First-principles data

Q: What does r2SCAN with HSE06 band edges give for substitutional cadmium on the silicon site in zinc blende GeSi (remark: a further charge may be stable)?
A: The highest stable charge is 0.00 e.

Task: estimate the r2SCAN+rVV10 with HSE06 band edges result for substitutional hafnium on the cadmium site in wurtzite CdS (P6_3mc) (remark: a further charge may be stable).
Answer: highest stable charge 2 e and lowest stable charge 0.00 e